Computed values

With r²SCAN, we obtain for CaHfTiPt2 [I-4m2] an interband ε2 (3 eV) of 7.4 and an interband ε2 (5 eV) of 9.8.